Simulation summary

## lithiated spinel VLiO2
DFT (r2SCAN) results
shear modulus: 94 GPa
tensile modulus: 231 GPa

## C12As4N12BrF31 in P1, #1
HSE06+D3 results
formation enthalpy: -1.25 eV per atom

## ordered In0.25Ga0.25Al0.5Sb in I-4, #82
DFT (r2SCAN) results
atomic volume: 30.6 Å³ per atom

## Cu3S4 in Fd-3m, #227
DFT (r2SCAN) results
density ρ: 4.61 g cm⁻³
formation energy ΔE_cp relative to the most competing phases: 154 meV atom⁻¹
crystal binding energy relative to isolated atoms: 3.45 eV per atom
total DOS at the Fermi energy: 0.87 per eV per atom

## Ti6Hf2ScN11 in P-1, #2
DFT (r2SCAN) results
atomic volume: 11.0 Å³ per atom

## TiHf2N in Immm, #71, (103) surface
DFT (r2SCAN) results
E_surf: 1.92 J m⁻²

## CuLu2O4 in I4/mmm, #139
r2SCAN+U results
net magnetization: 0.00 μ_B/atom

## Nb12KC8Se8 in P-3m1, #164
DFT (r2SCAN) results
atomic volume: 17.9 Å³ per atom

## Y8O17 in P-1, #2
r2SCAN+rVV10 results
atomic volume: 12.6 Å³ per atom

## ZnPb2TeF4 in Pmn21, #31
DFT (r2SCAN) results
net magnetization: 0.00 μ_B/atom

## Y4O5Te in P-3m1, #164, (01-11) surface
DFT (r2SCAN) results
E_surf: 0.70 J m⁻²

## MgCu4O5 in I4/m, #87
r2SCAN+rVV10 results
formation enthalpy: -1.12 eV per atom